Computed values

formula; symmetry; method; result
AuSn5; Cmmm; r2SCAN; "interband part of Im ε(ω) at a photon energy of 0.5 eV 164; interband part of Im ε(ω) at a photon energy of 0.75 eV 101; interband part of Im ε(ω) at a photon energy of 1 eV 69; interband part of Im ε(ω) at a photon energy of 1.25 eV 44; interband part of Im ε(ω) at a photon energy of 1.5 eV 33; interband part of Im ε(ω) at a photon energy of 2 eV 24"
Ir3Rh3V2; Pm; r2SCAN; "interband part of Im ε(ω) at a photon energy of 0.5 eV 54; interband part of Im ε(ω) at a photon energy of 0.75 eV 44; interband part of Im ε(ω) at a photon energy of 1 eV 38; interband part of Im ε(ω) at a photon energy of 1.25 eV 48; interband part of Im ε(ω) at a photon energy of 1.5 eV 55; interband part of Im ε(ω) at a photon energy of 2 eV 60"
Al3Au4Ca2Zn; P-4m2; r2SCAN; "interband part of Im ε(ω) at a photon energy of 3 eV 6.0; interband part of Im ε(ω) at a photon energy of 5 eV 5.6"
La5P6Sr; C2/m; r²SCAN+rVV10; "interband part of Im ε(ω) at a photon energy of 0.5 eV 8.7; interband part of Im ε(ω) at a photon energy of 0.75 eV 5.6; interband part of Im ε(ω) at a photon energy of 1 eV 6.6; interband part of Im ε(ω) at a photon energy of 1.25 eV 7.2; interband part of Im ε(ω) at a photon energy of 1.5 eV 7.0; interband part of Im ε(ω) at a photon energy of 2 eV 6.2"
BNbW; Cmcm; r2SCAN; "interband part of Im ε(ω) at a photon energy of 0.5 eV 53; interband part of Im ε(ω) at a photon energy of 0.75 eV 44; interband part of Im ε(ω) at a photon energy of 1 eV 36; interband part of Im ε(ω) at a photon energy of 1.25 eV 30; interband part of Im ε(ω) at a photon energy of 1.5 eV 27; interband part of Im ε(ω) at a photon energy of 2 eV 25"
CN5Ti6; C2/m; r2SCAN; "interband part of Im ε(ω) at a photon energy of 0.5 eV 158; interband part of Im ε(ω) at a photon energy of 0.75 eV 37; interband part of Im ε(ω) at a photon energy of 1 eV 15; interband part of Im ε(ω) at a photon energy of 1.25 eV 7.7; interband part of Im ε(ω) at a photon energy of 1.5 eV 4.3; interband part of Im ε(ω) at a photon energy of 2 eV 2.5"
CoPPt; F-43m; r2SCAN; "interband part of Im ε(ω) at a photon energy of 0.5 eV 31; interband part of Im ε(ω) at a photon energy of 0.75 eV 19; interband part of Im ε(ω) at a photon energy of 1 eV 20; interband part of Im ε(ω) at a photon energy of 1.25 eV 21; interband part of Im ε(ω) at a photon energy of 1.5 eV 26; interband part of Im ε(ω) at a photon energy of 2 eV 22"
Au8CaPt4; I4/mmm; r2SCAN; "interband part of Im ε(ω) at a photon energy of 3 eV 11; interband part of Im ε(ω) at a photon energy of 5 eV 5.3"
pyrochlore Eu2O7Pt2; -; r2SCAN; "interband part of Im ε(ω) at a photon energy of 3 eV 2.9; interband part of Im ε(ω) at a photon energy of 5 eV 6.3"
CaGe2Ru; P2_1/m; r2SCAN; "interband part of Im ε(ω) at a photon energy of 3 eV 11; interband part of Im ε(ω) at a photon energy of 5 eV 7.6"
AsGa3Pt4Sr2; P-4m2; r2SCAN; "interband part of Im ε(ω) at a photon energy of 3 eV 7.4; interband part of Im ε(ω) at a photon energy of 5 eV 5.0"
LaP2Pt2Sr; P6_3/mmc; r2SCAN; "interband part of Im ε(ω) at a photon energy of 3 eV 8.6; interband part of Im ε(ω) at a photon energy of 5 eV 6.5"
BaCuSn3; I4mm; r2SCAN; "interband part of Im ε(ω) at a photon energy of 3 eV 17; interband part of Im ε(ω) at a photon energy of 5 eV 5.9"
Al3Ir2PdSc3; P-62m; r2SCAN; "interband part of Im ε(ω) at a photon energy of 0.5 eV 77; interband part of Im ε(ω) at a photon energy of 0.75 eV 61; interband part of Im ε(ω) at a photon energy of 1 eV 41; interband part of Im ε(ω) at a photon energy of 1.25 eV 25; interband part of Im ε(ω) at a photon energy of 1.5 eV 23; interband part of Im ε(ω) at a photon energy of 2 eV 19"
CaPt2Si4; Pnma; r2SCAN; "interband part of Im ε(ω) at a photon energy of 3 eV 19; interband part of Im ε(ω) at a photon energy of 5 eV 9.6"
Ga3Ni; Cmcm; r2SCAN; "interband part of Im ε(ω) at a photon energy of 3 eV 21; interband part of Im ε(ω) at a photon energy of 5 eV 7.4"
BMg2Pd6; P4/mmm; r2SCAN; "interband part of Im ε(ω) at a photon energy of 3 eV 8.2; interband part of Im ε(ω) at a photon energy of 5 eV 4.5"
Al4Cr2Sc; I4/mmm; r2SCAN; "interband part of Im ε(ω) at a photon energy of 0.5 eV 16; interband part of Im ε(ω) at a photon energy of 0.75 eV 25; interband part of Im ε(ω) at a photon energy of 1 eV 22; interband part of Im ε(ω) at a photon energy of 1.25 eV 22; interband part of Im ε(ω) at a photon energy of 1.5 eV 24; interband part of Im ε(ω) at a photon energy of 2 eV 24"
Ga4Ni3Pt; R3; r2SCAN; "interband part of Im ε(ω) at a photon energy of 0.5 eV 35; interband part of Im ε(ω) at a photon energy of 0.75 eV 49; interband part of Im ε(ω) at a photon energy of 1 eV 32; interband part of Im ε(ω) at a photon energy of 1.25 eV 30; interband part of Im ε(ω) at a photon energy of 1.5 eV 28; interband part of Im ε(ω) at a photon energy of 2 eV 27"
CaPt4Zn4; P4_2/nmc; r2SCAN; "interband part of Im ε(ω) at a photon energy of 0.5 eV 60; interband part of Im ε(ω) at a photon energy of 0.75 eV 29; interband part of Im ε(ω) at a photon energy of 1 eV 28; interband part of Im ε(ω) at a photon energy of 1.25 eV 28; interband part of Im ε(ω) at a photon energy of 1.5 eV 21; interband part of Im ε(ω) at a photon energy of 2 eV 16"
Ag5F; Cm; r2SCAN; "interband part of Im ε(ω) at a photon energy of 0.5 eV 25; interband part of Im ε(ω) at a photon energy of 0.75 eV 39; interband part of Im ε(ω) at a photon energy of 1 eV 21; interband part of Im ε(ω) at a photon energy of 1.25 eV 12; interband part of Im ε(ω) at a photon energy of 1.5 eV 9.1; interband part of Im ε(ω) at a photon energy of 2 eV 5.0"
Y3C2; R-3c; r2SCAN; "interband part of Im ε(ω) at a photon energy of 3 eV 8.4; interband part of Im ε(ω) at a photon energy of 5 eV 5.2"
PdTlY; P-62m; r2SCAN; "interband part of Im ε(ω) at a photon energy of 3 eV 15; interband part of Im ε(ω) at a photon energy of 5 eV 6.3"
La8Sb3SeTe4; R-3m; r²SCAN+rVV10; "interband part of Im ε(ω) at a photon energy of 3 eV 7.0; interband part of Im ε(ω) at a photon energy of 5 eV 8.9"
Cu3NiZn4; P4/mmm; r2SCAN; "interband part of Im ε(ω) at a photon energy of 0.5 eV 56; interband part of Im ε(ω) at a photon energy of 0.75 eV 26; interband part of Im ε(ω) at a photon energy of 1 eV 15; interband part of Im ε(ω) at a photon energy of 1.25 eV 9.6; interband part of Im ε(ω) at a photon energy of 1.5 eV 6.8; interband part of Im ε(ω) at a photon energy of 2 eV 5.9"
Mg3RuY4; P4/mmm; r2SCAN; "interband part of Im ε(ω) at a photon energy of 0.5 eV 64; interband part of Im ε(ω) at a photon energy of 0.75 eV 39; interband part of Im ε(ω) at a photon energy of 1 eV 28; interband part of Im ε(ω) at a photon energy of 1.25 eV 21; interband part of Im ε(ω) at a photon energy of 1.5 eV 18; interband part of Im ε(ω) at a photon energy of 2 eV 15"
Ba2Au6GaSi2; R-3m; r2SCAN; "interband part of Im ε(ω) at a photon energy of 0.5 eV 51; interband part of Im ε(ω) at a photon energy of 0.75 eV 41; interband part of Im ε(ω) at a photon energy of 1 eV 27; interband part of Im ε(ω) at a photon energy of 1.25 eV 24; interband part of Im ε(ω) at a photon energy of 1.5 eV 23; interband part of Im ε(ω) at a photon energy of 2 eV 15"
MoN8Ti7; Fm-3m; r2SCAN; "interband part of Im ε(ω) at a photon energy of 3 eV 3.0; interband part of Im ε(ω) at a photon energy of 5 eV 5.7"
Y4RuIr3; I4/mmm; r2SCAN; "interband part of Im ε(ω) at a photon energy of 3 eV 7.9; interband part of Im ε(ω) at a photon energy of 5 eV 12"
Nb6RhZn; I4/mmm; r2SCAN; "interband part of Im ε(ω) at a photon energy of 0.5 eV 152; interband part of Im ε(ω) at a photon energy of 0.75 eV 78; interband part of Im ε(ω) at a photon energy of 1 eV 57; interband part of Im ε(ω) at a photon energy of 1.25 eV 42; interband part of Im ε(ω) at a photon energy of 1.5 eV 31; interband part of Im ε(ω) at a photon energy of 2 eV 29"
La2SnSb4; P-4m2; r²SCAN+rVV10; "interband part of Im ε(ω) at a photon energy of 0.5 eV 78; interband part of Im ε(ω) at a photon energy of 0.75 eV 41; interband part of Im ε(ω) at a photon energy of 1 eV 18; interband part of Im ε(ω) at a photon energy of 1.25 eV 13; interband part of Im ε(ω) at a photon energy of 1.5 eV 13; interband part of Im ε(ω) at a photon energy of 2 eV 12"
CrNTi; P4/nmm; r2SCAN; "interband part of Im ε(ω) at a photon energy of 3 eV 13; interband part of Im ε(ω) at a photon energy of 5 eV 10"